First-principles data

r2SCAN meta-GGA predicts that neutral antisite Cu on the Ga sublattice in IrPdCuGa (F-43m, No. 216) (32-atom cell, μi = μi(pure element)) has an E_f of 1.83 eV.

DFT (PBEsol) predicts that a (1 0 0)-oriented Sr₂Ag₂Ga surface (C2/c, No. 15) (10.0-Å-thick slab) has a specific surface energy of 0.62 J m⁻².

HSE12s gives a 2D sheet of HfZrNbS₆ an electronic density of states near the Fermi level (within about 0.4 eV) of 0.391 states/eV per atom.

DFT (PBEsol) gives a (1 0 0)-oriented LiCaBi surface (Pnma, No. 62) (11.5-Å-thick slab) a specific surface energy of 0.90 J m⁻².

DFT-LDA predicts that Sc₆NiGa₅ (Cmmm, No. 65) has an electronic density of states near the Fermi level (within about 0.4 eV) of 0.692 states/eV per atom.

r2SCAN meta-GGA predicts that a slab cut parallel to the (110) plane of HfAuCuIn (approximately 9 Å thick) has an electronic density of states near the Fermi level (within about 0.2 eV) of 0.432 states/eV per atom.

r2SCAN meta-GGA gives a (0001)-oriented Sc₄RhNi₂ surface (R-3m, No. 166) (14.4-Å-thick slab) a calculated E_gap of 0.00 eV.

LAK gives K2Rh2SeS3 (Cm) (remark: doubtful: it includes the strain energy of another functional's geometry) a mixing energy relative to KRhSe₂ and KRhS₂ in the P-3m1 structure of 7.995 meV per atom.